First-principles data

* bare (-111) surface of monoclinic HfO$_2$, surface Hf atom (bonded to 6 O, and to O of the adsorbate; 1.3 Å below the adsorbate-free surface's top heavy atom) beside intact adsorbed CF3COOH, at a coverage of 0.76/nm²: HSE06 ΔSCF on r²SCAN+rVV10 geometries (remark: its lab check passed, but had no case like this; at best metastable, as a reacted form is lower; a bond of the surface opens; less sure for a transition metal in a compound) ΔBE(Hf 4f7/2) vs. the substrate peak 0.17 eV